Calculated properties

hydroxylated (101) face of α-cristobalite SiO2 with 4.9 OH nm⁻² present as single silanols, band of the Hf-O stretch of OH bonded to Hf (mixed with the motion of the slab's own bonds; the highest in wavenumber of 3 such; one mode per cell) at the reacting site before the step Hf-O-H* + GaMe3 → Hf-O-GaMe2* + CH4 (earlier: HfCl4 binds at O-H and loses Cl as HCl, then H2O replaces the grafted group's Cl with OH, releasing HCl (three times)), 1.6 nm² cell by r2SCAN+rVV10 => mean length of the stretching bonds 1.916 Å, Cartesian force constant between the bond's two atoms (along the bond) 25.1 eV/Å²